Simulation summary

Within transition-state theory on r2SCAN+rVV10, ZrCl4 adsorbed on a full inhibitor layer of butanethiol (bound by BuSH + OH* → C4H9S* + H2O; 3.3 per nm²), less one molecule per cell, on a-HfO2 with an OH site density of 6.7 sites/nm² (slab cell with a surface area of 1.19 nm²) (remark: not checked against measurements; one patch of a glass that a learned potential made; with estimated vibrations) is found to have a kB T² d ln k_des/dT for molecular desorption at 250 °C of 1.69 eV, a log10 of the prefactor of molecular desorption in s⁻¹ at 250 °C of 19.1, a 150 °C rate constant for desorption as the intact molecule, as log10(k/s⁻¹) of -1.1, a 250 °C rate constant for desorption as the intact molecule, as log10(k/s⁻¹) of 2.8 and a 350 °C rate constant for desorption as the intact molecule, as log10(k/s⁻¹) of 5.4. Tetrakis(dimethylamido)hafnium adsorbed on a full inhibitor layer of (dimethylamino)dimethyl(octyl)silane (bound by SiMe2(nOct)(NMe2) + H* → SiC10H23* + C2H7N; 2.8 per nm²), less one molecule per cell, on a-SiO2 with an OH site density of 4.1 sites/nm² (slab cell with a surface area of 1.45 nm²) was studied in transition-state theory on r2SCAN+rVV10 (remark: not checked against measurements; a better pose may have been missed; one patch of a glass that a learned potential made; the reference layer relaxed to a lower form; the slab has a lower form; with estimated vibrations), where its kB T² d ln k_des/dT for molecular desorption at 250 °C equals 0.75 eV, its log10 of the prefactor of molecular desorption in s⁻¹ at 250 °C equals 19.1, its 150 °C rate constant for desorption as the intact molecule, as log10(k/s⁻¹) equals 10.1, its 250 °C rate constant for desorption as the intact molecule, as log10(k/s⁻¹) equals 11.8 and its 350 °C rate constant for desorption as the intact molecule, as log10(k/s⁻¹) equals 13.0. H2O adsorbed on a full inhibitor layer of CF3COOH (bound by CF3COOH → C2OF3* + O* + ½ H2; 3.4 per nm²) on W (110), bare (slab cell with a surface area of 1.48 nm²) was studied in transition-state theory on optB88-vdW//r2SCAN+rVV10 (remark: r2SCAN+rVV10 missed its lab check on layers' densities and losses), where its kB T² d ln k_des/dT for molecular desorption at 250 °C equals 0.71 eV, its 150 °C rate constant for desorption as the intact molecule, as log10(k/s⁻¹) equals 7.6, its 250 °C rate constant for desorption as the intact molecule, as log10(k/s⁻¹) equals 9.2, its 350 °C rate constant for desorption as the intact molecule, as log10(k/s⁻¹) equals 10.3 and its 450 °C rate constant for desorption as the intact molecule, as log10(k/s⁻¹) equals 11.1. Within transition-state theory on rev-vdW-DF2//r2SCAN+rVV10, MoCl5 adsorbed on a full inhibitor layer of ethanethiol (bound by EtSH → C2H5S* + ½ H2; 5.0 per nm²) on TiN (100), bare (slab cell with a surface area of 1.78 nm²) (remark: not checked against measurements; its electronic state is in doubt; the adsorbed precursor is ionized, so this holds only at about one per cell; with estimated vibrations) is found to have a kB T² d ln k_des/dT for molecular desorption at 400 °C of 0.62 eV, a 250 °C rate constant for desorption as the intact molecule, as log10(k/s⁻¹) of 10.8, a 400 °C rate constant for desorption as the intact molecule, as log10(k/s⁻¹) of 12.2 and a 550 °C rate constant for desorption as the intact molecule, as log10(k/s⁻¹) of 13.0.